B3LYP-D4/C-PCM run on second transition state in the aqueous cleavage of the Si-O bond of Si(CH3)(OH)2-OSi(OH)3 (a cluster model of a low-k organosilicate) by water (helped by NH3), 3 further explicit waters, etchant at 1 mol/L, associative path; at this point: Si-O breaks finished: interatomic distance r(Si-O) for the bond to the departing group = 2.309 Å, imag. freq. (abs. value) = 158 cm-1
B3LYP-D4/C-PCM run on intermediate in the aqueous cleavage of the Si-O bond of Si(OH)3-OSO2OH (a cluster model of SiO2 in sulfuric acid) by H2PO4⁻, 3 further explicit waters, etchant at 1 mol/L, associative path; at this point: adduct finished: interatomic distance r(Si-O) for the bond to the departing group = 1.809 Å
B3LYP-D4/C-PCM run on the fifth transition state in the aqueous cleavage of the Si-O bond of SiF3-OSi(NH2)3 (a cluster model of silicon oxynitride) by H3PO4, 3 further explicit waters, etchant at 1 mol/L, associative path; at this point: Si-O breaks finished: interatomic distance r(Si-O) for the bond to the departing group = 2.902 Å, imag. freq. (abs. value) = 46 cm-1
B3LYP-D4/C-PCM run on fourth transition state in the aqueous cleavage of the Si-O bond of SiF3-OZr(OH)3 (a cluster model of a silicate of Zr) by F⁻, 3 further explicit waters, etchant at 1 mol/L, associative path; at this point: Si-O breaks finished: interatomic distance r(Si-O) for the bond to the departing group = 2.922 Å, imag. freq. (abs. value) = 94 cm-1
B3LYP-D4/C-PCM run on intermediate in the aqueous cleavage of the Si-O bond of SiH3-OH by water (helped by H3PO4), 3 further explicit waters, etchant at 1 mol/L, associative path; at this point: adduct finished: interatomic distance r(Si-O) for the bond to the departing group = 1.957 Å
B3LYP-D4/C-PCM run on fifth transition state in the aqueous cleavage of the Si-O bond of Si(OH)F2-OSi(OH)3 (a cluster model of SiO2) by two HF, 3 further explicit waters, etchant at 1 mol/L, its parts already together, associative path; at this point: Si-O breaks finished: interatomic distance r(Si-O) for the bond to the departing group = 3.045 Å, imag. freq. (abs. value) = 45 cm-1
B3LYP-D4/C-PCM run on the second intermediate in the aqueous cleavage of the Si-O bond of Si(OH)3-OH by acid hydrolysis with H3O⁺, 6 further explicit waters, etchant at 1 mol/L, associative path; at this point: adduct finished: interatomic distance r(Si-O) for the bond to the departing group = 1.955 Å
ωB97X-D3(BJ) run on protolytic elimination of HCl from SiHCl2OCH3 + CH3OH to form SiHCl(OCH3)2 in the gas phase finished: r(Si–O) for the bond formed in the first product = 1.62 Å, Mayer's bond order for the new silicon-oxygen bond in the first-listed product = 1.24, Hirshfeld partial charge on the Si atom of the first product = 0.46 e, H–Cl internuclear separation for the new bond in the second-listed product = 1.28 Å, MBO(H–Cl) for the new bond in the second product = 0.99